Computed values

With RPBE//rev-vdW-DF2, we obtain for the reaction HBr* → Br* + H* on Mo(110) precovered with 8.0 N per nm² (1.12 nm² cell) (remark: not checked against measurements) a reaction energy at infinite separation of the adsorbed species of -0.82 eV.

With optB88-vdW//rev-vdW-DF2, we obtain for the elementary step CCCHO* + O* → CCCO* + OH* on Ru(10-15) (remark: not checked against measurements) a reaction energy at infinite separation of the adsorbed species of 0.28 eV.